Simulation summary

| Compound | Symmetry | Functional | Result |
|---|---|---|---|
| Sr2Ag4Zn3Sn | No. 115 | r2SCAN meta-GGA | Ag 4d orbital occupancy per atom 9.9; E_F-referenced center of mass of the occupied Ag 4d partial DOS -5.16 eV; Zn 3d orbital occupancy per atom 10; E_F-referenced center of mass of the occupied Zn 3d partial DOS -7.50 eV; Sn 5s orbital occupancy per atom 1.7; E_F-referenced center of mass of the occupied Sn 5s partial DOS -7.33 eV |
| strontianite (SrCO3) | No. 62 | r2SCAN meta-GGA | C 2p orbital occupancy per atom 1.4; centre of gravity of the occupied C 2p states with respect to the top of the valence band -5.85 eV; O 2p orbital occupancy per atom 4.9; centre of gravity of the occupied O 2p states with respect to the top of the valence band -2.95 eV |
| pyrite-type PdS2 | No. 205 | r2SCAN meta-GGA | Pd 4d orbital occupancy per atom 9.0; E_F-referenced center of mass of the occupied Pd 4d partial DOS -3.29 eV; S 3p orbital occupancy per atom 4.2; E_F-referenced center of mass of the occupied S 3p partial DOS -5.10 eV |
| Ba2Pd6GaSn | No. 12 | r2SCAN meta-GGA | Ba 5p orbital occupancy per atom 6.0; E_F-referenced center of mass of the occupied Ba 5p partial DOS -13.60 eV; Pd 4d orbital occupancy per atom 9.5; E_F-referenced center of mass of the occupied Pd 4d partial DOS -2.79 eV; Ga 4s orbital occupancy per atom 1.3; E_F-referenced center of mass of the occupied Ga 4s partial DOS -6.77 eV |
| Hf5Cu3 | P4/mmm | r2SCAN meta-GGA | Hf 5d orbital occupancy per atom 3.2; E_F-referenced center of mass of the occupied Hf 5d partial DOS -1.84 eV; Cu 3d orbital occupancy per atom 9.6; E_F-referenced center of mass of the occupied Cu 3d partial DOS -3.44 eV |
| RbNb2PS10 | No. 7 | r2SCAN meta-GGA | Rb 4p orbital occupancy per atom 6.0; centre of gravity of the occupied Rb 4p states with respect to the top of the valence band -11.10 eV; Nb 4d orbital occupancy per atom 4.0; P 3p orbital occupancy per atom 2.8; S 3p orbital occupancy per atom 4.4; centre of gravity of the occupied S 3p states with respect to the top of the valence band -3.55 eV |
| Na3TlY2O6 | No. 12 | r2SCAN meta-GGA | Tl 6s orbital occupancy per atom 0.9; centre of gravity of the occupied Tl 6s states with respect to the top of the valence band -5.04 eV; Tl 6p orbital occupancy per atom 0.8; centre of gravity of the occupied Tl 6p states with respect to the top of the valence band -2.35 eV; Y 4d orbital occupancy per atom 1.2; centre of gravity of the occupied Y 4d states with respect to the top of the valence band -1.92 eV |
| GdYbCd2 | No. 225 | r2SCAN meta-GGA | Yb 4f orbital occupancy per atom 13.8; E_F-referenced center of mass of the occupied Yb 4f partial DOS -0.38 eV; Cd 4d orbital occupancy per atom 9.9; E_F-referenced center of mass of the occupied Cd 4d partial DOS -9.01 eV |
| Ca3SiN3F | No. 15 | r2SCAN meta-GGA | Si 3p orbital occupancy per atom 1.1; centre of gravity of the occupied Si 3p states with respect to the top of the valence band -3.90 eV; N 2p orbital occupancy per atom 4.7; centre of gravity of the occupied N 2p states with respect to the top of the valence band -1.88 eV; F 2p orbital occupancy per atom 5.8; centre of gravity of the occupied F 2p states with respect to the top of the valence band -5.99 eV |
| LaMnGa4 | No. 63 | r2SCAN meta-GGA | La 5d orbital occupancy per atom 2.4; E_F-referenced center of mass of the occupied La 5d partial DOS -2.60 eV; La 4f orbital occupancy per atom 0.2; E_F-referenced center of mass of the occupied La 4f partial DOS -1.43 eV; Mn 3d orbital occupancy per atom 5.6; E_F-referenced center of mass of the occupied Mn 3d partial DOS -2.90 eV |
| Na3VSi4O11·H2O | No. 2 | r2SCAN+U | V 3d orbital occupancy per atom 3.1; centre of gravity of the occupied V 3d states with respect to the top of the valence band -2.16 eV; H 1s orbital occupancy per atom 0.4; centre of gravity of the occupied H 1s states with respect to the top of the valence band -8.95 eV; Si 3p orbital occupancy per atom 0.9; centre of gravity of the occupied Si 3p states with respect to the top of the valence band -6.64 eV |
| Zr2Se3 | No. 12 | r2SCAN meta-GGA | Zr 4d orbital occupancy per atom 3.0; Se 4p orbital occupancy per atom 4.5; E_F-referenced center of mass of the occupied Se 4p partial DOS -4.19 eV |